First-principles data

r²SCAN predicts that monoclinic K<sub>3</sub>YbS<sub>3</sub>O<sub>12</sub> (Cc) has an energy of formation of -2.1 eV/atom.
r²SCAN predicts that Sc2Mn3Al (C2) has an energy of formation of -0.3 eV/atom.